Compound	Space group	Method	Result	lab value
Ti2TaNbRu4	P4/mmm	PET-OMat-S (machine-learned potential)	G_VRH 71.23 GPa; isotropic Young's modulus in the Voigt–Reuss–Hill (VRH) scheme 192.8 GPa; C11 319.7 GPa; C12 160.8 GPa; C13 180.4 GPa; C33 293.2 GPa	-
cubic barium strontium lead oxide BaSrPb2O6	#225	MACE-MPA-0 (machine-learned potential)	G_VRH 54.71 GPa; isotropic Young's modulus in the Voigt–Reuss–Hill (VRH) scheme 139.6 GPa; C11 203.5 GPa; C12 53.74 GPa; C44 44.26 GPa; Voigt-Reuss-Hill Poisson ratio ν_VRH 0.276	-
Sr3ZrRuO7	I4mm	SevenNet-l3i5 (machine-learned potential)	G_VRH 65.24 GPa; isotropic Young's modulus in the Voigt–Reuss–Hill (VRH) scheme 168.4 GPa; C11 260.1 GPa; C12 62.93 GPa; C13 80.24 GPa; C33 238.0 GPa	-
orthorhombic lead zirconium titanium oxide Pb3ZrTi2O9	#35	MACE-MPA-0 (machine-learned potential)	G_VRH 33.13 GPa; isotropic Young's modulus in the Voigt–Reuss–Hill (VRH) scheme 85.49 GPa	-
trigonal InGaBAs3	#156	SevenNet-l3i5 (machine-learned potential)	G_VRH 19.77 GPa; isotropic Young's modulus in the Voigt–Reuss–Hill (VRH) scheme 53.17 GPa; C11 73.38 GPa; C12 45.85 GPa; C13 38.40 GPa; C33 133.7 GPa	-
monoclinic zinc metastannate	#8	MACE-MPA-0 (machine-learned potential)	G_VRH 33.80 GPa; isotropic Young's modulus in the Voigt–Reuss–Hill (VRH) scheme 90.93 GPa; Voigt-Reuss-Hill Poisson ratio ν_VRH 0.345; longitudinal sound velocity vl (polycrystalline) 4.929 km s⁻¹; transverse wave speed cT in a polycrystalline solid 2.398 km s⁻¹; elastic Debye temperature θD 340.1 K	-
tetragonal CGeSi14	#111	GFN1-xTB (tight binding)	G_VRH 49.54 GPa; isotropic Young's modulus in the Voigt–Reuss–Hill (VRH) scheme 126.5 GPa; C11 143.2 GPa; C12 70.46 GPa; C13 70.55 GPa; C33 139.8 GPa	-
diamond cubic silicon	-	PET-OMat-S (machine-learned potential)	G_VRH 59.82 GPa; isotropic Young's modulus in the Voigt–Reuss–Hill (VRH) scheme 145.8 GPa; C11 147.1 GPa; C12 55.92 GPa; C44 71.74 GPa; Voigt-Reuss-Hill Poisson ratio ν_VRH 0.218	shear modulus = 64.1 GPa, Young's modulus = 169 GPa (along cantilever length), C11 = 165.77 GPa (diamond, 298 K, p-type, 410 ohm cm, ultrasound), C12 = 65 GPa (cubic, single crystal), C44 = 79.59 GPa (diamond cubic, single crystal), Poisson's ratio = 0.22 (polycrystal, polysilicon)
cubic tin hafnium oxide SnHfO3	#221	MACE-MPA-0 (machine-learned potential)	G_VRH 71.31 GPa; isotropic Young's modulus in the Voigt–Reuss–Hill (VRH) scheme 187.0 GPa; C11 312.6 GPa; C12 91.57 GPa; C44 52.79 GPa; Voigt-Reuss-Hill Poisson ratio ν_VRH 0.311	-
Cu2GaAlO4	P-3m1	DFT (PBEsol)	G_VRH 70.33 GPa; isotropic Young's modulus in the Voigt–Reuss–Hill (VRH) scheme 185.9 GPa; C11 266.9 GPa; C12 83.56 GPa; C13 102.6 GPa	-
rhombohedral ordered W0.5Mo0.5	#166	PET-MAD-S 1.6 (machine-learned potential)	G_VRH 34.37 GPa; isotropic Young's modulus in the Voigt–Reuss–Hill (VRH) scheme 97.91 GPa; relative energy E_rel vs. the CsCl-type polymorph 474.9 meV atom⁻¹; Voigt-Reuss-Hill Poisson ratio ν_VRH 0.424; longitudinal sound velocity vl (polycrystalline) 4.282 km s⁻¹; transverse wave speed cT in a polycrystalline solid 1.552 km s⁻¹	-
monoclinic scandium gallium aluminum nitride ScGa4AlN6	#8	DFT (PBE)	G_VRH 85.36 GPa; isotropic Young's modulus in the Voigt–Reuss–Hill (VRH) scheme 219.0 GPa; Voigt-Reuss-Hill Poisson ratio ν_VRH 0.283; longitudinal sound velocity vl (polycrystalline) 7.498 km s⁻¹; transverse wave speed cT in a polycrystalline solid 4.128 km s⁻¹	-